## LaTbSbS in R3m
rev-vdW-DF2 results
enthalpy of formation: -1.68 eV/atom

## Y2HfO2N2 in Pbam
r²SCAN results
enthalpy of formation: -2.76 eV/atom

## Sc2Tc3Si in R-3m
r²SCAN results
enthalpy of formation: -0.51 eV/atom

## Cs2LiPO4 in Cmc21
r²SCAN results
enthalpy of formation: -2.45 eV/atom

## HfTi3N in Pmn2_1
r²SCAN results
enthalpy of formation: -0.84 eV/atom

## Sc3HfN4 in C2/m
r²SCAN results
enthalpy of formation: -2.18 eV/atom

## SrPtSb2 in Cmcm
r²SCAN+rVV10 results
enthalpy of formation: -0.84 eV/atom

## Zn3Ti4N7 in R3
r²SCAN results
enthalpy of formation: -1.09 eV/atom

## ZnMoF5 in C2/c
r²SCAN+U results
enthalpy of formation: -2.65 eV/atom

## LaO(O2) in Cmcm
r²SCAN+rVV10 results
enthalpy of formation: -2.37 eV/atom

## Mg6Ni3Mn2O12 in C2
r²SCAN+U results
enthalpy of formation: -2.33 eV/atom

## In3GaSb4 in P-43m
r²SCAN+rVV10 results
enthalpy of formation: -0.19 eV/atom

## LiMg2B4 in R-3m
rev-vdW-DF2 results
enthalpy of formation: -0.08 eV/atom

## monoclinic Ba2BiTaO6
r²SCANh results
enthalpy of formation: -2.76 eV/atom

## Zn2In2RhVO9 in Cmcm
r²SCAN results
enthalpy of formation: -1.80 eV/atom

## NaCd11In2 in Ibam
r²SCAN results
enthalpy of formation: -0.02 eV/atom

## Gd3PS3 in Pm-3m
r²SCAN results
enthalpy of formation: -2.08 eV/atom

## NaFe4P12 in Im-3
r²SCAN results
enthalpy of formation: -0.36 eV/atom

## SrCa3Mg4Si4 in P-6m2
r²SCAN results
enthalpy of formation: -0.29 eV/atom

## Sc4TiTaMo4C10 in P2/m
r²SCAN results
enthalpy of formation: -0.56 eV/atom

## Na2CaPd2 in Pnma
r²SCAN results
enthalpy of formation: -0.24 eV/atom

## Ag3Cu8AuO6 in C2/m
r²SCAN+U results
enthalpy of formation: -0.46 eV/atom

## MnGe7O16 in Cmmm
HSE06 results
enthalpy of formation: -1.69 eV/atom

## ThMg3Ru4 in R-3m
r²SCAN results
enthalpy of formation: -0.07 eV/atom

## ScIn2S4 in P1
r²SCAN+rVV10 results
enthalpy of formation: -1.23 eV/atom

## Si3P3H in Pnma
r²SCAN results
enthalpy of formation: -0.12 eV/atom

## SrBi2O4 in C2/m
r²SCAN results
enthalpy of formation: -1.85 eV/atom

## InAl3N4 in P6_3mc
HSE06 results
enthalpy of formation: -1.08 eV/atom

## Pd2Cu5Be5 in P-3m1
r²SCAN results
enthalpy of formation: -0.20 eV/atom

## Mg2Sn(CN2)N2 in P-3m1
r²SCAN results
enthalpy of formation: -0.59 eV/atom

## KBiTiVO6 in Pma2
r²SCAN results
enthalpy of formation: -2.47 eV/atom

## AlGe3Sb in Pnma
HSE06+D3 results
enthalpy of formation: -0.01 eV/atom